formula & case & method & remark & standard Gibbs free energy change at 25 °C [kJ/mol] \\
\hline
the aqueous conversion of [Cu(C2H3O2)(OH)(H2O)3] (square pyramidal, doublet, ligand bound by 1 carboxyl O) to [Cu(C2H3O2)(OH)(H2O)2] (square planar, doublet, ligand bound by 1 carboxyl O) & balanced by liquid water; ligand, in any protonation state: acetate & r2SCAN-D4/SMD//B3LYP-D4 with no outer waters & not checked against measurements & 2.5 \\
aqueous conversion of [TaO(H3SiO4)(OH)3(H2O)]⁻ (octahedral, singlet, ligand bound by 1 O, protonated at O ×3) to [Ta(H3SiO4)(OH)5]⁻ (octahedral, singlet, ligand bound by 1 O, protonated at O ×3) & balanced by liquid water; ligand, in any protonation state: silicate & ωB97M-V/SMD//B3LYP-D4 with 12 explicit outer waters and a learned potential's vibrations & not checked against measurements; unsure by about 10 kJ/mol & 1.0 \\
aqueous conversion of [Cu(C2H2N3)(H2O)5]⁺ (octahedral, doublet, ligand bound by 1 ring N) to [Cu(C2H2N3)(H2O)4]⁺ (square pyramidal, doublet, ligand bound by 1 ring N) & balanced by liquid water; ligand, in any protonation state: 1,2,4-triazole & PBE0-D3(BJ)/SMD//B3LYP-D4 with no outer waters & not checked against measurements & -1.5 \\
aqueous conversion of [Cu(C4H4O6)(H2O)3] (octahedral, doublet, ligand bound by 1 alcohol OH and 2 carboxyl O, protonated at alcohol O and coordinated alcohol O) to [Cu(C4H4O6)(H2O)4] (square pyramidal, doublet, ligand bound by 1 carboxyl O, protonated at alcohol O ×2) & balanced by liquid water; ligand, in any protonation state: L-tartrate & r2SCAN-D4/SMD//B3LYP-D4 with no outer waters & not checked against measurements & 11.2 \\
aqueous conversion of [CeCl2(H2O)6]²⁺ (square antiprismatic, singlet) to [CeCl2(H2O)7]²⁺ (tricapped trigonal prismatic, singlet) & water gained or lost referenced to the liquid & LC-ωPBE-D3(BJ)/SMD//B3LYP-D4 with no outer waters & not checked against measurements & 15.8 \\
aqueous conversion of [Fe(NH3)4(H2O)2]²⁺ (octahedral, quintet) to [Fe(NH3)4(H2O)2]²⁺ (octahedral, singlet) & - & r2SCAN-D4/SMD//B3LYP-D4 with no outer waters & not checked against measurements; a species may have a lower form & 70.0 \\
aqueous conversion of [Ga(C3H3O4)(H2O)5]²⁺ (octahedral, singlet, ligand bound by 1 carboxyl O, protonated at carboxyl O) to [Ga(C3H3O4)(H2O)4]²⁺ (octahedral, singlet, ligand bound by 2 carboxyl O, protonated at carboxyl O) & balanced by liquid water; ligand, in any protonation state: malonate & ωB97M-V/SMD//B3LYP-D4 with no outer waters & not checked against measurements & 4.7 \\
aqueous conversion of [Mg(C6H4O2)(H2O)4] (octahedral, singlet, ligand bound by 2 phenolic O) to [Mg(C6H4O2)(H2O)3] (trigonal bipyramidal, singlet, ligand bound by 2 phenolic O) & balanced by liquid water; ligand, in any protonation state: catecholate & PBE0-D3(BJ)/SMD//B3LYP-D4 with no outer waters & not checked against measurements & 3.5 \\
aqueous conversion of [Sn(H2O)5]²⁺ (roughly square pyramidal, singlet) to [Sn(H2O)6]²⁺ (pentagonal pyramidal, singlet) & water gained or lost referenced to the liquid & LC-ωPBE-D3(BJ)/SMD//B3LYP-D4 with no outer waters & not checked against measurements & 10.0 \\
aqueous conversion of [YF2(OH)(H2O)4] (capped octahedral, singlet) to [YF2(OH)(H2O)3] (octahedral, singlet) & water gained or lost referenced to the liquid & LC-ωPBE-D3(BJ)/SMD//B3LYP-D4 with no outer waters & not checked against measurements & -17.9 \\
aqueous conversion of [Zr(C2O4)(OH)2(H2O)3] (pentagonal bipyramidal, singlet, ligand bound by 2 carboxyl O) to [Zr(C2O4)(OH)2(H2O)2] (octahedral, singlet, ligand bound by 2 carboxyl O) & balanced by liquid water; ligand, in any protonation state: oxalate & ωB97M-V/SMD//B3LYP-D4 with no outer waters & not checked against measurements & 1.9 \\
aqueous conversion of [Si(C3H2O4)2(OH)(H2O)]⁻ (octahedral, singlet, ligand bound by 4 carboxyl O) to [Si(C3H2O4)2(OH)]⁻ (trigonal bipyramidal, singlet, ligand bound by 4 carboxyl O) & balanced by liquid water; ligand, in any protonation state: malonate & r2SCAN-D4/SMD//B3LYP-D4 with no outer waters & not checked against measurements & -9.2 \\
aqueous conversion of [Zr(NCS)(OH)3(H2O)2] (distorted octahedral, singlet, ligand bound by 1 N) to [Zr(NCS)(OH)3(H2O)3] (capped octahedral, singlet, ligand bound by 1 N) & balanced by liquid water; ligand, in any protonation state: thiocyanate & PBE0-D3(BJ)/SMD//B3LYP-D4 with no outer waters & not checked against measurements & 36.7 \\
the aqueous conversion of [Sn(HO2)(OH)3(H2O)2] (octahedral, singlet, ligand bound by 1 O, protonated at O) to [Sn(HO2)(OH)3(H2O)] (trigonal bipyramidal, singlet, ligand bound by 1 O, protonated at O) & balanced by liquid water; ligand, in any protonation state: peroxide & PBE0-D3(BJ)/SMD//B3LYP-D4 with no outer waters & not checked against measurements & 6.7 \\
the aqueous conversion of [W(OH)5(H2O)]⁻ (octahedral, triplet) to [W(OH)5]⁻ (trigonal bipyramidal, triplet) & balanced by liquid water & ωB97M-V/SMD//B3LYP-D4 with 12 explicit outer waters and a learned potential's vibrations & not checked against measurements; unsure by about 10 kJ/mol & 7.0 \\
aqueous conversion of [Co(HO2)(H2O2)(O2)(H2O)3] (octahedral, quintet, ligand bound by 2 O and 1 OH, protonated at O ×2 and coordinated O) to [Co(HO2)3(H2O)3] (octahedral, singlet, ligand bound by 3 O, protonated at O ×3) & balanced by liquid water; ligand, in any protonation state: peroxide & ωB97M-V/SMD//B3LYP-D4 with no outer waters & not checked against measurements; a ligand is largely a radical, so the oxidation state is only formal & 35.1 \\
the aqueous conversion of [Cu(C2H2N3)(H2O)4]⁺ (square pyramidal, doublet, ligand bound by 1 ring N) to [Cu(C2H2N3)(H2O)5]⁺ (octahedral, doublet, ligand bound by 1 ring N) & balanced by liquid water; ligand, in any protonation state: 1,2,3-triazole & LC-ωPBE-D3(BJ)/SMD//B3LYP-D4 with no outer waters & not checked against measurements & 6.5 \\
aqueous conversion of [Co(C2H4NO2)(H2O)4]⁺ (octahedral, quartet, ligand bound by 1 amine N and 1 carboxyl O) to [Co(C2H4NO2)(H2O)5]⁺ (octahedral, quartet, ligand bound by 1 carboxyl O) & balanced by liquid water; ligand, in any protonation state: glycinate & LC-ωPBE-D3(BJ)/SMD//B3LYP-D4 with no outer waters & not checked against measurements & 48.9 \\
the aqueous conversion of [CrF2(H2O)3] (square pyramidal, quintet) to [CrF2(H2O)4] (octahedral, quintet) & balanced by liquid water & ωB97M-V/SMD//B3LYP-D4 with no outer waters & not checked against measurements & 9.7 \\
aqueous conversion of [Co(H2O)6]²⁺ (octahedral, quartet) to [Co(H2O)5]²⁺ (trigonal bipyramidal, quartet) & water gained or lost referenced to the liquid & PBE0-D3(BJ)/SMD//B3LYP-D4 with no outer waters & not checked against measurements & 23.6 \\
aqueous conversion of [CuBr(H2O)3] (distorted tetrahedral, singlet) to [CuBr(H2O)] (linear, singlet) & water gained or lost referenced to the liquid & r2SCAN-D4/SMD//B3LYP-D4 with no outer waters & not checked against measurements & -11.6 \\
aqueous conversion of [Zr(NH2O)(OH)3(H2O)2] (distorted pentagonal bipyramidal, singlet, ligand bound by 1 O on N and 1 amine N) to [Zr(NH2OH)(OH)4(H2O)] (octahedral, singlet, ligand bound by 1 O on N, protonated at amine N) & balanced by liquid water; ligand, in any protonation state: hydroxylamine & PBE0-D3(BJ)/SMD//B3LYP-D4 with no outer waters & not checked against measurements & -7.2 \\
aqueous conversion of [Zr(CH3O3S)(OH)3(H2O)2] (distorted octahedral, singlet, ligand bound by 1 sulfuryl O) to [Zr(CH3O3S)(OH)3(H2O)3] (capped octahedral, singlet, ligand bound by 1 sulfuryl O) & balanced by liquid water; ligand, in any protonation state: methanesulfonate & ωB97M-V/SMD//B3LYP-D4 with no outer waters & not checked against measurements & 22.2 \\
aqueous conversion of [Bi(NO3)(H2O)7]²⁺ (dodecahedral, singlet, ligand bound by 1 O) to [Bi(NO3)(H2O)6]²⁺ (dodecahedral, singlet, ligand bound by 2 O) & balanced by liquid water; ligand, in any protonation state: nitrate & ωB97M-V/SMD//B3LYP-D4 with 12 explicit outer waters and a learned potential's vibrations & not checked against measurements; unsure by about 10 kJ/mol; a species often fell apart among outer waters & 1.0 \\